DFT (PBE) predicts that CsAuHg [Imm2] has an average volume per atom of 34.4 Å³/atom.